DFT results

Formula & Space group & Case & Theory & Result \\
\hline
monoclinic GaAl$_{15}$Si$_8$Se$_8$ & C2 & - & r2SCANh & volume 23.4 Å³/atom \\
monoclinic RbAlI$_3$ & P2$_1$/c & - & HSE06 & calculated band gap 3.86 eV \\
trigonal Li$_2$SiF$_6$ & P321 & - & r2SCAN+rVV10 & density-of-states mass of the electrons 0.66 mₑ; density-of-states mass of the holes 18.82 mₑ; electrons' least distance to the next band, among the states near their edge 2.21 eV; electron mass in the lightest direction 0.66 mₑ; electron mass in the heaviest direction 0.68 mₑ; distance from the electrons' edge to the other spin's 0.00 eV \\
orthorhombic LaTiN$_2$ & Pmmn & - & r²SCAN & energy of formation -1.72 eV/atom \\
tetragonal Gd$_2$Ni$_2$Zn & P4/mbm & - & r²SCAN & density 8.68 g/cm³; energy above competing phases 51 meV/atom; cohesive energy 4.09 eV/atom; states at Fermi level 0.63 per eV per atom \\
rhombohedral Ti$_{11}$B$_{24}$As & R$\bar{3}$m & compare: mixture & PBEsol & volume in PBEsol 8.52 Å³ per atom; formation energy in PBEsol -0.921 eV per atom \\
tetragonal Ca$_5$PbGe$_2$ & I4/mcm & - & r2SCAN+rVV10 & energy of formation -0.77 eV/atom \\
monoclinic Ta$_5$W(101) surface & C2/m & - & r²SCAN & surface energy 2.72 J/m2 \\